formula, symmetry, method, density of states N(E) averaged over approximately E_F ± 0.2 eV [states/eV per atom]
hexagonal CInMoTi, P63mc, HSE03, 0.323